A fluorine–iron defect pair (F_N–Fe_Ga) in wurtzite gallium nitride (charge +2, Cs symmetry, atom: the defect's F, with 1 Fe and 3 Ga as neighbours) was studied in HSE06 at r2SCAN's lattice, where its Einstein frequency along the stiffest axis (all other atoms fixed, 72-site supercell, single k-point) equals 284 cm^-1.

N on O's site next to a vacancy of O in HfO2 [Pca21] (charge +3, at a 3-fold site of O, C1 symmetry, atom: the defect's N, with 1 O and 3 Hf as neighbours) was studied in DFT (r2SCAN), where its highest single-atom vibrational wavenumber with all other atoms frozen equals 710 cm^-1, its ν̃_E (intermediate-stiffness axis, all other atoms fixed) equals 509 cm^-1 and its Einstein wavenumber along the softest principal axis (all other atoms fixed) equals 358 cm^-1.

Interstitial aluminum (Alᵢ) in wurtzite aluminum nitride [#186] (charge -1, C1 symmetry, atom: the defect's Al, with 2 N and 5 Al as neighbours) was studied in DFT (r2SCAN) (remark: the structure may be metastable in r2SCAN; the structure changed as it relaxed), where its highest single-atom vibrational wavenumber with all other atoms frozen equals 588 cm^-1, its ν̃_E (intermediate-stiffness axis, all other atoms fixed) equals 326 cm^-1 and its Einstein wavenumber along the softest principal axis (all other atoms fixed) equals 293 cm^-1.

Within DFT (r2SCAN), a fluorine–vacancy defect pair (F_Te–V_Cd) in zincblende cadmium telluride (charge +1, Cs symmetry, atom: the defect's F, with 2 Cd as neighbours) (remark: the structure may be metastable in r2SCAN) is found to have a highest single-atom vibrational wavenumber with all other atoms frozen of 350 cm^-1, a ν̃_E (intermediate-stiffness axis, all other atoms fixed) of 179 cm^-1 and an Einstein wavenumber along the softest principal axis (all other atoms fixed) of 108 cm^-1.

Within DFT (r2SCAN), a carbon–indium defect pair (C_Ge–In_Ge) in diamond-cubic germanium (at the measured lattice, charge -1, C3v symmetry, atom: the defect's C, with 3 Ge and 1 In as neighbours) is found to have a highest single-atom vibrational wavenumber with all other atoms frozen of 528 cm^-1, a ν̃_E (intermediate-stiffness axis, all other atoms fixed) of 528 cm^-1 and an Einstein wavenumber along the softest principal axis (all other atoms fixed) of 501 cm^-1.